Formula  Space group  Functional  Electron band mass [m₀]
tetragonal K2CsAsO4  I-42m  r²SCAN  0.44